Sc2Pt [Pnma], r2SCAN structure, axes b < a < c
functional: GGA-PBEsol
ρλ along the a axis at constant λ: 33.0 ×10⁻¹⁶ Ω m²
resistivity–mean free path product for transport along b, constant-λ approximation: 15.5 ×10⁻¹⁶ Ω m²
c-axis ρ₀λ figure of merit in the constant-mean-free-path approximation: 19.9 ×10⁻¹⁶ Ω m²
ρ0λ from the directionally averaged conductivity in the constant-mean-free-path approximation: 20.7 ×10⁻¹⁶ Ω m²

NbReSi [Ima2, orthorhombic], structure optimized with r2SCAN, axes chosen so that b > a > c
functional: LAK
ρλ along the a axis at constant λ: 37.2 ×10⁻¹⁶ Ω m²
resistivity–mean free path product for transport along b, constant-λ approximation: 38.4 ×10⁻¹⁶ Ω m²
c-axis ρ₀λ figure of merit in the constant-mean-free-path approximation: 49.0 ×10⁻¹⁶ Ω m²
ρ0λ from the directionally averaged conductivity in the constant-mean-free-path approximation: 40.9 ×10⁻¹⁶ Ω m²

Zr5Sn3Se [P63/mcm, hexagonal], structure optimized with r2SCAN
functional: HSE
ρλ along the a axis at constant λ: 48.2 ×10⁻¹⁶ Ω m²
c-axis ρ₀λ figure of merit in the constant-mean-free-path approximation: 23.6 ×10⁻¹⁶ Ω m²
ρ0λ from the directionally averaged conductivity in the constant-mean-free-path approximation: 35.8 ×10⁻¹⁶ Ω m²

HfNi3 [R-3m, rhombohedral], structure optimized with r2SCAN
functional: GGA-PBEsol
ρλ along the a axis at constant λ: 52.5 ×10⁻¹⁶ Ω m²
c-axis ρ₀λ figure of merit in the constant-mean-free-path approximation: 23.8 ×10⁻¹⁶ Ω m²
ρ0λ from the directionally averaged conductivity in the constant-mean-free-path approximation: 37.4 ×10⁻¹⁶ Ω m²

Li2AuBi [F-43m], r2SCAN structure
functional: LAK
remark: the lattice has imaginary phonons at 295 K in one or more functionals
resistivity–mean free path product, constant-λ approximation: 40.2 ×10⁻¹⁶ Ω m²

YNiAl2 [Cmcm, orthorhombic], r2SCAN-relaxed structure, a < c < b
functional: r²SCAN
ρλ along the a axis at constant λ: 12.1 ×10⁻¹⁶ Ω m²
resistivity–mean free path product for transport along b, constant-λ approximation: 19.8 ×10⁻¹⁶ Ω m²
c-axis ρ₀λ figure of merit in the constant-mean-free-path approximation: 26.8 ×10⁻¹⁶ Ω m²
ρ0λ from the directionally averaged conductivity in the constant-mean-free-path approximation: 17.6 ×10⁻¹⁶ Ω m²

LaNiBN [P4/nmm, tetragonal], structure optimized with r2SCAN
functional: LAK
ρλ along the a axis at constant λ: 10.5 ×10⁻¹⁶ Ω m²
c-axis ρ₀λ figure of merit in the constant-mean-free-path approximation: 19.7 ×10⁻¹⁶ Ω m²
ρ0λ from the directionally averaged conductivity in the constant-mean-free-path approximation: 12.4 ×10⁻¹⁶ Ω m²

L12 VRh3, structure optimized with r2SCAN
functional: HSE
resistivity–mean free path product, constant-λ approximation: 10.2 ×10⁻¹⁶ Ω m²

CaAl2Ge2 [P-3m1, trigonal], structure optimized with r2SCAN
functional: GGA-PBEsol
ρλ along the a axis at constant λ: 57.8 ×10⁻¹⁶ Ω m²
c-axis ρ₀λ figure of merit in the constant-mean-free-path approximation: 120 ×10⁻¹⁶ Ω m²
ρ0λ from the directionally averaged conductivity in the constant-mean-free-path approximation: 69.8 ×10⁻¹⁶ Ω m²

CsCl-type LuIr, structure optimized with r2SCAN
functional: GGA-PBEsol
resistivity–mean free path product, constant-λ approximation: 18.7 ×10⁻¹⁶ Ω m²

LiIrAl2 [Fm-3m, cubic]
functional: r2SCAN with spin–orbit coupling
remark: not checked against measurements
resistivity–mean free path product, constant-λ approximation: 8.90 ×10⁻¹⁶ Ω m²

C14 MoBe2 [P63/mmc], r2SCAN structure
functional: HSE
ρλ along the a axis at constant λ: 19.5 ×10⁻¹⁶ Ω m²
c-axis ρ₀λ figure of merit in the constant-mean-free-path approximation: 12.3 ×10⁻¹⁶ Ω m²
ρ0λ from the directionally averaged conductivity in the constant-mean-free-path approximation: 16.3 ×10⁻¹⁶ Ω m²